{"formula": "melt-quenched amorphous NbBiOx (Nb:Bi = 62:38)", "xc": "r2SCAN+rVV10", "remark": "a learned potential made the glass", "mean Z*_Bi [e]": 4.61, "mean Z*_Nb [e]": 6.04, "mean Z*_O [e]": -2.59}
{"formula": "amorphous Ti-doped SiO2 (11 cation % Ti)", "xc": "r2SCAN+rVV10", "remark": "a learned potential made the glass", "mean Z*_O [e]": -1.68, "mean Z*_Si [e]": 3.32, "mean Z*_Ti [e]": 3.71}
{"formula": "amorphous B53Mg47 oxide", "xc": "r2SCAN+rVV10", "remark": "a learned potential made the glass", "mean Z*_B [e]": 2.08, "mean Z*_Mg [e]": 2.05, "mean Z*_O [e]": -1.63}
{"formula": "melt-quenched amorphous GaSnZnZrOx (Ga:Sn:Zn:Zr = 32:30:21:17)", "xc": "r2SCAN+rVV10", "remark": "a learned potential made the glass", "mean Z*_Ga [e]": 3.05, "mean Z*_O [e]": -2.15, "mean Z*_Sn [e]": 4.07, "mean Z*_Zn [e]": 2.18, "mean Z*_Zr [e]": 4.90}
{"formula": "melt-quenched amorphous Al-Ba-O-N (cation ratio Al:Ba = 61:39, N/(N+O) = 0.17)", "xc": "r2SCAN+rVV10", "remark": "a learned potential made the glass", "mean Z*_Al [e]": 2.45, "mean Z*_Ba [e]": 2.65, "mean Z*_N [e]": -2.29, "mean Z*_O [e]": -2.07}
{"formula": "amorphous Si64Zr17Ca10Al9 oxynitride with 28% N", "xc": "r2SCAN+rVV10", "remark": "a learned potential made the glass", "mean Z*_Al [e]": 2.79, "mean Z*_Ca [e]": 2.45, "mean Z*_N [e]": -2.30, "mean Z*_O [e]": -1.94, "mean Z*_Si [e]": 3.26, "mean Z*_Zr [e]": 4.44}
{"formula": "melt-quenched amorphous B-Si-O-N (cation ratio B:Si = 60:40, N/(N+O) = 0.15)", "xc": "r2SCAN+rVV10", "remark": "a learned potential made the glass", "mean Z*_B [e]": 2.16, "mean Z*_N [e]": -1.87, "mean Z*_O [e]": -1.61, "mean Z*_Si [e]": 3.27}
{"formula": "melt-quenched amorphous Si-La-O-N (cation ratio Si:La = 78:22, N/(N+O) = 0.47)", "xc": "r2SCAN+rVV10", "remark": "a learned potential made the glass", "mean Z*_La [e]": 4.00, "mean Z*_N [e]": -2.38, "mean Z*_O [e]": -2.05, "mean Z*_Si [e]": 3.19}
{"formula": "melt-quenched amorphous zirconium aluminum oxide (Al/(Zr+Al) = 0.06)", "xc": "r2SCAN+rVV10", "remark": "a learned potential made the glass", "mean Z*_Al [e]": 3.02, "mean Z*_O [e]": -2.56, "mean Z*_Zr [e]": 5.19}
{"formula": "melt-quenched amorphous zinc tin hafnium oxide (Sn/(Zn+Sn+Hf) = 0.12, Hf/(Zn+Sn+Hf) = 0.08)", "xc": "r2SCAN+rVV10", "remark": "a learned potential made the glass", "mean Z*_Hf [e]": 4.80, "mean Z*_O [e]": -2.13, "mean Z*_Sn [e]": 3.92, "mean Z*_Zn [e]": 2.12}
{"formula": "melt-quenched amorphous SiBAlOx (Si:B:Al = 51:31:18)", "xc": "r2SCAN+rVV10", "remark": "a learned potential made the glass", "mean Z*_Al [e]": 2.68, "mean Z*_B [e]": 2.18, "mean Z*_O [e]": -1.58, "mean Z*_Si [e]": 3.18}
{"formula": "melt-quenched amorphous GaZnOx (Ga:Zn = 50:50)", "xc": "r2SCAN+rVV10", "remark": "a learned potential made the glass", "mean Z*_Ga [e]": 2.88, "mean Z*_O [e]": -1.99, "mean Z*_Zn [e]": 2.11}
{"formula": "melt-quenched amorphous Si-B-O-N (cation ratio Si:B = 92:8, N/(N+O) = 0.6)", "xc": "r2SCAN+rVV10", "remark": "a learned potential made the glass", "mean Z*_B [e]": 2.04, "mean Z*_N [e]": -2.24, "mean Z*_O [e]": -1.88, "mean Z*_Si [e]": 3.26}
{"formula": "amorphous Si60Bi25Hf15 oxide", "xc": "r2SCAN+rVV10", "remark": "a learned potential made the glass", "mean Z*_Bi [e]": 3.69, "mean Z*_Hf [e]": 4.52, "mean Z*_O [e]": -1.93, "mean Z*_Si [e]": 3.42}
{"formula": "melt-quenched amorphous TaBaTiWOx (Ta:Ba:Ti:W = 52:19:17:12)", "xc": "r2SCAN+rVV10", "remark": "a learned potential made the glass", "mean Z*_Ba [e]": 2.93, "mean Z*_O [e]": -2.30, "mean Z*_Ta [e]": 5.84, "mean Z*_Ti [e]": 4.66, "mean Z*_W [e]": 5.56}
{"formula": "amorphous Al55Hf45 oxide", "xc": "r2SCAN+rVV10", "remark": "a learned potential made the glass", "mean Z*_Al [e]": 2.94, "mean Z*_Hf [e]": 4.71, "mean Z*_O [e]": -2.16}
{"formula": "melt-quenched amorphous SnInSiGaOx (Sn:In:Si:Ga = 56:20:15:9)", "xc": "r2SCAN+rVV10", "remark": "a learned potential made the glass", "mean Z*_Ga [e]": 3.06, "mean Z*_In [e]": 3.37, "mean Z*_O [e]": -2.02, "mean Z*_Si [e]": 3.39, "mean Z*_Sn [e]": 4.05}
{"formula": "melt-quenched amorphous silicon germanium oxide (Si₀.₈₆Ge₀.₁₄O₂)", "xc": "r2SCAN+rVV10", "remark": "a learned potential made the glass", "mean Z*_Ge [e]": 3.20, "mean Z*_O [e]": -1.61, "mean Z*_Si [e]": 3.22}
{"formula": "amorphous Si79Al21 oxynitride with 70% N", "xc": "r2SCAN+rVV10", "remark": "a learned potential made the glass", "mean Z*_Al [e]": 2.81, "mean Z*_N [e]": -2.33, "mean Z*_O [e]": -2.00, "mean Z*_Si [e]": 3.22}
{"formula": "amorphous Ta73La27 oxide", "xc": "r2SCAN+rVV10", "remark": "a learned potential made the glass", "mean Z*_La [e]": 4.43, "mean Z*_O [e]": -2.41, "mean Z*_Ta [e]": 5.71}
{"formula": "amorphous Si74Y15Ge11 oxide", "xc": "r2SCAN+rVV10", "remark": "a learned potential made the glass", "mean Z*_Ge [e]": 3.20, "mean Z*_O [e]": -1.71, "mean Z*_Si [e]": 3.27, "mean Z*_Y [e]": 3.51}
{"formula": "melt-quenched amorphous Sb–Te–Se (42 at.% Sb, 23 at.% Te and 35 at.% Se)", "xc": "r2SCAN+rVV10", "remark": "a learned potential made the glass", "mean Z*_Sb [e]": 3.21, "mean Z*_Se [e]": -2.52, "mean Z*_Te [e]": -1.98}
{"formula": "melt-quenched amorphous Si-Ca-O-N (cation ratio Si:Ca = 62:38, N/(N+O) = 0.18)", "xc": "r2SCAN+rVV10", "remark": "a learned potential made the glass", "mean Z*_Ca [e]": 2.37, "mean Z*_N [e]": -2.16, "mean Z*_O [e]": -1.84, "mean Z*_Si [e]": 3.10}
{"formula": "amorphous B38C31N20H11 at 3.148 g/cm³", "xc": "r2SCAN+rVV10", "remark": "a learned potential made the glass; the glass is under strong stress", "mean Z*_B [e]": 1.62, "mean Z*_C [e]": -0.70, "mean Z*_H [e]": 0.12, "mean Z*_N [e]": -2.06}